Formula, Space group, System, Method, Remark, Surface energy [J/m2]
D023 ZrAl3(100), -, 10.0 Å film, EAM (force field), -, 1.0
Hf3Ir2RhAl3, P-62m, "(10-10) surface, 6.2 Å film", DFT (r2SCAN), -, 2.4
Ag1 S2 Y1(100), "C2, monoclinic", 13.3 Å film, DFT (LDA), doubtful: it includes the strain energy of another functional's geometry, 0.7
Ga2 Mg1 Sr1 Zn1(100), "I-4m2, tetragonal", 4.4 Å film, HSE12s, doubtful: it includes the strain energy of another functional's geometry, 0.8
Hg4 Pb1 Se5(100), "Imm2, orthorhombic", 6.6 Å film, DFT (r2SCAN), -, 0.2
Pd3AgCu2, P-3m1, "(10-10) surface, 7.1 Å film", hybrid DFT (HSE06), doubtful: it includes the strain energy of another functional's geometry, 1.4
AgAl, Fd-3m, "(001) surface, 6.0 Å film", DFT (r2SCAN), -, 1.1
Ti4N5, I4/m, "(100) surface, 9.9 Å film", DFT-PBEsol, -, 1.6